compound	space group	system	theory	remark	result
rutile TiO2	-	iridium dopant on a titanium site (IrTi), total magnetic moment 3 μB for q = +2 and 2 μB for q = +1	HISS	depends on the cell's size	mass-weighted displacement ΔQ between the charge states (+2/+1) 1.52 amu^½ Å; largest displacement of an atom between the charge states (+2/+1) 0.09 Å
ZrHfO4	Pc	scandium–vacancy complex (ScHf–VO), spin-1/2 center of approximate C1 symmetry in the 0 charge state, on the O site bonded to 2 Hf and 1 Zr (mean bond length 2.11 Å), polar o-phase, Hf and Zr ordered on alternate (001) planes	DD-PBE0 on HSE06 geometries	-	net spin on all the Hf atoms 0.17 electrons; net spin on all the O atoms 0.35 electrons; net spin on all the Sc atoms 0.20 electrons; net spin on all the Zr atoms 0.28 electrons
breakdown of CHCHCH already adsorbed on rhodium (100) into C2H2* and CH*	-	-	optB88-vdW//rev-vdW-DF2	the same calculation in rev-vdW-DF2 missed its lab check	activation barrier from the adsorbed reactant 1.03 eV
rock-salt PbSe	-	copper in an interstitial position (Cu_i)	HSE06 + a hydrogenic model with r²SCAN's band mass	a lower state may be missing; spin-orbit coupling matters here, and is left out; less sure for a partly filled d or f shell; this method missed its lab check	transition level above valence band (+1/0) 0.72 eV; transition level below conduction band (+1/0) 0.00 eV
adsorbed SiH3CH3 splitting into adsorbed CH3 and SiH3 on Ni/Si-terminated NiSi(111) predosed with 0.6 iPr-dad per nm²	-	1.54 nm² cell, iPr-dad: 1,4-diisopropyl-1,4-diazabutadiene	harmonic transition-state theory on RPBE//rev-vdW-DF2	an adsorbed state may be short-lived; a lower path, on which other bonds change too, may exist; the reactant is unbound in this method, so this means little	log10 of the forward rate constant in s⁻¹ (200 °C) -8.8; log10 of the forward rate constant in s⁻¹ (300 °C) -5.2; log10 of the forward rate constant in s⁻¹ (400 °C) -2.8
rhombohedral perovskite AlLaO3	-	tantalum in an interstitial position (Ta_i)	DD-RSH-CAM	a lower state may be missing; the guest may have taken a host atom's site; spin-orbit coupling matters here, and is left out; less sure for a partly filled d or f shell; r2SCAN misplaces the host's 4f levels; an unsure finite-size correction; the host's gap may be too wide; this method missed its lab check	transition level above valence band (+5/+4) 4.01 eV; transition level below conduction band (+5/+4) 2.41 eV
N_O-H complex near the a-Al2O3/a-InGaZnO4 interface	-	in the amorphous InGaZnO4, 2.5 Å away from interface 1	HISS	one site in one model; a metastable level in HSE06; the passivant doesn't stay bonded at the defect; includes a wider rearrangement of the stack; an unsure charge correction; the same calculation in HSE06 missed its lab check	transition level above valence band of amorphous InGaZnO4 (+6/+5) 2.50 eV
amorphous oxide of Ga and Zn in the atomic ratio 2:1	-	O atom (bonded to 2 Ga and 1 Zn; 3.64 Å from the defect) at interstitial H (charge -1; as a hydroxyl; nearest metals Zn at 2.3 Å, Ga at 2.4 Å, Zn at 2.9 Å, Ga at 2.9 Å and Ga at 3.1 Å)	LAK on r²SCAN geometries	such values missed their lab check; a learned potential made the glass; metals trap two of the electrons; includes a lasting rearrangement of the glass	quadrupole coupling C_Q of ¹⁷O 5.03 MHz
reconstructed bare β-Si3N4(0001)	-	one impact of a neutral 35 eV Ar atom, θ = 0°, impact point 0.1 Å from the topmost atom, N, trajectory 0.10 Å from top-level N and 1.47 Å from Si lying 0.6 Å beneath the top, T = 0 K, at the instant of maximum force on the projectile	r2SCAN	not checked against measurements; one trajectory, not a mean	potential energy (relative to the slab at rest and the projectile far away) 10.21 eV
reaction Ti(C2H5)CpCl2* → TiCpCl2* + C2H5* on Al-terminated Al3Ti(110)	-	-	harmonic transition-state theory on optB88-vdW//rev-vdW-DF2	the same calculation in rev-vdW-DF2 missed its lab check on barriers; no saddle was found on the path	log10 of the backward rate constant in s⁻¹ (300 °C, per site at unit coverages) 4.3
the reaction Ni(CH2CHCH2)2(g) + H2(g) → Ni(s) + 2 CH3CHCH2(g)	-	-	rev-vdW-DF2	this method missed its lab check, putting depositions too far uphill	electronic reaction energy -1.65 eV; reaction free energy with each gas at 1 bar (200 °C) -1.72 eV; reaction free energy with each gas at 1 bar (300 °C) -1.77 eV; reaction free energy with each gas at 1 bar (400 °C) -1.82 eV
zinc-blende SiC	-	chromium dopant on a silicon site (CrSi), 3C, q=0, S=1, ≈Td	PBEsol on HSE06 geometries	-	net spin on all the C atoms -0.10 electrons; net spin on all the Cr atoms 1.95 electrons; net spin on all the Si atoms 0.16 electrons
SiO2 on Si0.75Ge0.25(110) pseudomorphic to Si	-	O atom (bonded to 2 Si at 1.60 Å with an angle of 122°; 4.0 Å from the defect's centre; 2.6 Å into the amorphous SiO2 from the interface) at a Si dangling bond (backed by three Si, a centre of the Pb family) with N in place of the Si (charge 0; 1.2 Å into the Si0.75Ge0.25 from the interface) in a stack	HSE06 ΔSCF	atoms' shifts narrowly missed their lab check; one small model of the interface	core-level O 1s binding-energy shift (relative to the mean line inside the amorphous SiO2 without the defect) -0.52 eV
gaseous SF	-	name: sulfur monofluoride	G0W0@ωB97X-D3(BJ)//ωB97X-D3(BJ)	not checked against measurements	binding energy of occupied level 7 (counted from the highest, with levels of like energy grouped) 17.5 eV; binding energy of occupied level 8 (counted from the highest, with levels of like energy grouped) 17.6 eV; binding energy of occupied level 9 (counted from the highest, with levels of like energy grouped) 22.8 eV; binding energy of occupied level 10 (counted from the highest, with levels of like energy grouped) 23.7 eV; binding energy of occupied level 11 (counted from the highest, with levels of like energy grouped) 38.6 eV
adsorbate-free Cu(111)	-	band of the antisymmetric C-H stretch of CH3 bonded to N (2 modes per cell) at the reacting site after the step SiMe3(NMe2) → SiMe3* + NMe2*, 0.9 nm² per periodic cell	PBEsol	such values missed their lab check in r2SCAN+rVV10; the product may have lower forms	harmonic wavenumber (intensity-weighted mean) 2931 cm-1
Al(CH3CH(CH2)CH3)F2 on the Al-terminated NiAl(100) surface	-	-	detailed balance with unit sticking on rev-vdW-DF2	this method missed its lab check on binding energies	log10 of the desorption rate constant in s⁻¹ (200 °C) -9.3; log10 of the desorption rate constant in s⁻¹ (300 °C) -4.6; log10 of the desorption rate constant in s⁻¹ (400 °C) -1.3